DFT results

compound	symmetry	method	remark	heat of formation [eV atom⁻¹]	lab value
VNiI2F	C2/m	GGA-PBEsol	-	-0.68	-
Sn4ZrSe10	P-3m1	PBE+D3(BJ)	-	-0.56	-
indium titanium oxide InTiO3	Pm-3m	revPBE	-	-1.89	-
barium calcium arsenide BaCa2As2	Cmc2_1	GGA-PBE	-	-1.13	-
SiSe2	Pa-3	r²SCAN+D3(BJ)	doubtful: it includes the strain energy of another functional's geometry	-0.01	SiSe2 (phase not stated): formation enthalpy = -177.6 kJ/mol (single crystal, 298.15 K, fluorine combustion calorimetry)
HfSiO4	Cmc21	MACE-MPA-0+D3(BJ) (machine-learned potential)	-	-3.15	HfSiO4 (hafnon (zircon structure), I41/amd): formation enthalpy = -2050.6 kJ/mol, or -3.5422 eV/atom (298 K, drop solution calorimetry)
LaInO3	R-3c	optB88-vdW	doubtful: it includes the strain energy of another functional's geometry	-2.74	-
ordered HgS0.5Se0.5	P3m1	PET-MAD-S 1.6 (machine-learned potential)	-	-0.23	-
strontium scandium silicide SrSc2Si2	P4mm	PET-OMAD-S+D3(BJ) (machine-learned potential)	-	-0.26	-
titanium yttrium oxide Ti4Y2O9	R3	r²SCAN	doubtful: it includes the strain energy of another functional's geometry	-3.24	-
Sn2CGe	P3m1	DFT-LDA	-	0.68	-
intermetallic La2PdZn	P4/mmm	PET-OMat-S (machine-learned potential)	-	-0.53	-
TeMoO6	Pmm2	r²SCAN	doubtful: it includes the strain energy of another functional's geometry	-1.45	-
intermetallic RuPtNi2Al8	C2	GGA-PBE	-	-0.51	-
HfGeO4	I4_1/a	WC	doubtful: it includes the strain energy of another functional's geometry	-2.80	-
InAlP2	R-3m	GGA-PBE	doubtful: it includes the strain energy of another functional's geometry	-0.16	-
ZrGeSi2O8	P3m1	revTPSS	doubtful: it includes the strain energy of another functional's geometry	-2.57	-
InAlBi2	Amm2	r²SCAN	-	0.11	-
titanium molybdenum niobium oxide TiMo2NbO8	Immm	r²SCAN	doubtful: it includes the strain energy of another functional's geometry	-2.57	-
Al2Mo	P-3m1	RPBE	-	-0.14	-
Ge2Sb2Te5	Cm	revTPSS	doubtful: it includes the strain energy of another functional's geometry	-0.08	Ge2Sb2Te5 (layered tetradymite-like, P-3m1): formation enthalpy = -96.16 kJ/mol (298 K, silver-saturated, extrapolated from 455-505 K, EMF of galvanic cells)
intermetallic Nb2VRe	P2/m	r²SCAN	doubtful: it includes the strain energy of another functional's geometry	-0.16	-
ordered Ba0.5Ca0.5RuO3	Imm2	MACE-MPA-0 (machine-learned potential)	-	-1.87	-
ordered Cs0.5K0.5I	P-3m1	MACE-MPA-0 (machine-learned potential)	-	-1.63	-